r²SCAN+rVV10 gives Mo3Te5 (Cm) (remark: the magnetic order is undecided) a maximum local magnetic moment of 0.29 μB, a volume magnetization μ0M of 0.02 T, a spin polarization ratio at the Fermi energy (absolute value) of 3 % and an energy gain of the FM state over the most stable alternative spin configuration of 0.0 meV per magnetic atom. r2SCAN meta-GGA predicts that Fe₁₂V₂Ta₃Sc (I4̄m2) (remark: the magnetic order is undecided) has a maximum local magnetic moment of 2.42 μB, a volume magnetization μ0M of 1.28 T, a spin polarization ratio at the Fermi energy (absolute value) of 0.00 % and an energy gain of the FM state over the most stable alternative spin configuration of 3 meV per magnetic atom. r2SCAN meta-GGA gives Y2RuO5 (P63/mmc) a maximum local magnetic moment of 1.83 μB, a volume magnetization μ0M of 0.00 T and an energy gain of the FM state over the most stable alternative spin configuration of -172 meV per magnetic atom. r2SCAN meta-GGA predicts that Mn₄BaF₁₁ (P2₁) has a maximum local magnetic moment of 4.19 μB, a volume magnetization μ0M of 0.00 T and an energy gain of the FM state over the most stable alternative spin configuration of -11 meV per magnetic atom. r2SCAN meta-GGA gives IrCuO₃ (P2/m) a maximum local magnetic moment of 0.56 μB, a volume magnetization μ0M of 0.00 T, a spin polarization ratio at the Fermi energy (absolute value) of 1 % and an energy gain of the FM state over the most stable alternative spin configuration of -40 meV per magnetic atom. r²SCAN+rVV10 gives NbZrBaSe₅ (C2/m) (remark: the magnetic order is undecided) a maximum local magnetic moment of 0.24 μB, a volume magnetization μ0M of 0.01 T, a spin polarization ratio at the Fermi energy (absolute value) of 25 % and an energy gain of the FM state over the most stable alternative spin configuration of 3 meV per magnetic atom. r²SCAN+U gives NiCdO₂ (Fd3̄m) a maximum local magnetic moment of 1.70 μB, a volume magnetization μ0M of 0.00 T and an energy gain of the FM state over the most stable alternative spin configuration of -6 meV per magnetic atom. r2SCAN meta-GGA predicts that WNaSi₂ (Cmcm) (remark: the magnetic order is undecided) has a maximum local magnetic moment of 0.17 μB, a volume magnetization μ0M of 0.01 T, a spin polarization ratio at the Fermi energy (absolute value) of 13 % and an energy gain of the FM state over the most stable alternative spin configuration of 3 meV per magnetic atom.